DFT results

Formula & Space group & Theory & Remark & Result \\
\hline
TaNbMoB$_{6}$ & P$\bar{6}$m2 & r²SCAN & the magnetic order is undecided & largest site-resolved magnetic moment 0.32 μ_B; magnetisation μ$_{0M}$ 0.00 T; Fermi-level spin polarization magnitude 0.00 %; E(lowest non-FM order) − E(FM) -3 meV per magnetic atom \\
Mg2Nb2O7 & C2/m & HSE06 & - & calculated minimum direct band gap 4.43 eV; calculated E$_{g}$ (with SOC) 3.92 eV; ρ 4.23 g cm⁻³; signed distance to the hull of all other phases (positive above) 42 meV per atom \\
RhSb$_{3}$ & Im$\bar{3}$ & r²SCAN & - & calculated band-gap energy 0.00 eV \\
BaSrHgSn & Amm2 & r²SCAN & - & ρ 6.06 g cm⁻³; signed distance to the hull of all other phases (positive above) 102 meV per atom; cohesion energy 2.54 eV/atom; electronic DOS g(E$_{F}$) 0.94 per eV per atom \\
CoNiBe$_{2}$ & Fm$\bar{3}$m & PBEsol & - & bulk modulus K 210 GPa \\
HfSnO$_{4}$ & Cmmm & r2SCAN, harmonic & - & lowest optical phonon frequency ω$_{opt}$(Γ) in r2SCAN (< 0 if imaginary) 121 cm^-1; highest q = 0 phonon frequency from the analytic part of the r2SCAN dynamical matrix 778 cm^-1; r2SCAN minimum phonon frequency ω$_{min}$ over cell-doubling modes (< 0 if imaginary) 65 cm^-1; frequency of the most unstable phonon mode from r2SCAN (negative, or 0 if all modes are stable) 0 cm^-1; highest r2SCAN phonon frequency 779 cm^-1; phonon DOS centroid (r2SCAN) 366 cm^-1 \\
CrB-type YGe & - & r²SCAN & - & rms Fermi velocity 5.50 10⁵ m/s; a-axis plasma energy ħω_p 2.02 eV; ω$_{p}$,b 2.98 eV; ω$_{p}$ (E ∥ c) 5.71 eV \\
PtCrNbO$_{6}$ & P312 & r²SCAN & - & formation energy -1.97 eV/atom \\